Calculated properties

crystal, space group, functional, formation energy [eV/atom]
Mg9Sb2AsN3, "P-3m1, trigonal", r²SCAN+rVV10, -0.82
Co2NiGe3, "Cmmm, orthorhombic", DFT-r2SCAN, -0.11